DFT results

The (010) face of monoclinic Ru<sub>2</sub>CoNiGe<sub>4</sub> (Cm) (3.7 Å film) was studied in PET-OMat-S (machine-learned potential), where its surface energy per unit area equals 1.34 J m-2.
Within r²SCAN, the (11-20) face of trigonal TiTa<sub>6</sub>Nb<sub>2</sub> (P-3m1) (4.6 Å film) is found to have a surface energy per unit area of 2.44 J m-2.
Within r²SCAN, the (010) surface of Au2Cu (Pnma) (6.0 Å film) (remark: doubtful: it includes the strain energy of another functional's geometry) is found to have a surface energy per unit area of 1.17 J m-2.
The (001) surface of Zr5S2 (C2/c) (6.4 Å film) was studied in BEEF-vdW (remark: doubtful: it includes the strain energy of another functional's geometry), where its surface energy per unit area equals 1.57 J m-2.
Within r²SCAN, the (110) face of cubic LiI (Fm-3m) (4.2 Å film) is found to have a surface energy per unit area of 0.15 J m-2.
The (11-20) face of trigonal LaAu<sub>2</sub>ZnAl<sub>2</sub> (P-3m1) (6.6 Å film) was studied in GGA-PBEsol, where its surface energy per unit area equals 1.18 J m-2.
Within r²SCAN, the (110) face of tetragonal RuRh<sub>3</sub> (P4/mmm) (5.7 Å film) is found to have a surface energy per unit area of 2.78 J m-2.
Within PBEsol+SOC, the (001) face of rock-salt AmP (14.0 Å film) is found to have a surface energy per unit area of 0.98 J m-2.
The (001) surface of TaIr2 (I41/amd) (12.0 Å film) was studied in r²SCAN, where its surface energy per unit area equals 3.27 J m-2.
Within HSE06, the (110) face of tetragonal NbWO<sub>4</sub> (I4<sub>1</sub>md) (9.8 Å film) (remark: doubtful: it includes the strain energy of another functional's geometry) is found to have a surface energy per unit area of 1.08 J m-2.
The (10-10) face of trigonal In<sub>2</sub>Sn<sub>7</sub> (P-31m) (9.9 Å film) was studied in HSE06 (remark: doubtful: it includes the strain energy of another functional's geometry), where its surface energy per unit area equals 0.38 J m-2.
Within LDA, the (0001) surface of AgSnCl3 (R-3) (12.0 Å film) (remark: doubtful: it includes the strain energy of another functional's geometry) is found to have a surface energy per unit area of 0.03 J m-2.
Within HSE06, the (10-10) surface of LuRhSn (P-62m) (13.0 Å film) (remark: doubtful: it includes the strain energy of another functional's geometry) is found to have a surface energy per unit area of 1.48 J m-2.
Within HISS, the (100) face of tetragonal Hg<sub>2</sub>SnSiAs<sub>4</sub> (I-4) (12.0 Å film) (remark: doubtful: it includes the strain energy of another functional's geometry) is found to have a surface energy per unit area of 0.65 J m-2.
Within r²SCAN, the (110) face of cubic YScInAl (F-43m) (7.5 Å film) is found to have a surface energy per unit area of 1.10 J m-2.
Within mBEEF, the (110) surface of La2RuPd (Fm-3m) (12.6 Å film) (remark: doubtful: it includes the strain energy of another functional's geometry) is found to have a surface energy per unit area of 0.72 J m-2.
The (110) face of tetragonal Ga<sub>2</sub>SnTe (I-42d) (13.1 Å film) was studied in LDA (remark: doubtful: it includes the strain energy of another functional's geometry), where its surface energy per unit area equals 0.59 J m-2.
Within GGA-PBEsol, the (110) face of B19 TiPt (Pmma) (7.1 Å film) is found to have a surface energy per unit area of 2.12 J m-2.
The (100) face of monoclinic ScMo<sub>5</sub> (C2/m) (14.3 Å film) was studied in r²SCAN, where its surface energy per unit area equals 3.12 J m-2.
The (100) face of tetragonal Pt<sub>7</sub>ZnSi<sub>2</sub> (I4/mmm) (7.9 Å film) was studied in r²SCAN, where its surface energy per unit area equals 1.87 J m-2.
Within vdW-DF2, the (10-10) face of trigonal Sr<sub>2</sub>Ag<sub>6</sub>Sn (P-3m1) (10.3 Å film) (remark: doubtful: it includes the strain energy of another functional's geometry) is found to have a surface energy per unit area of 0.49 J m-2.
The (100) face of tetragonal Hf<sub>2</sub>Ni<sub>2</sub>Au (P4/mbm) (10.4 Å film) was studied in GGA-PBEsol, where its surface energy per unit area equals 2.26 J m-2.
The (001) surface of Ca2MgO3 (Immm) (14.6 Å film) was studied in SevenNet-l3i5+D3(BJ) (machine-learned potential), where its surface energy per unit area equals 1.73 J m-2.
Within PET-MAD-S 1.6 (machine-learned potential), the (10-11) face of trigonal La<sub>2</sub>Pd<sub>6</sub>In (P-3m1) (7.7 Å film) is found to have a surface energy per unit area of 1.04 J m-2.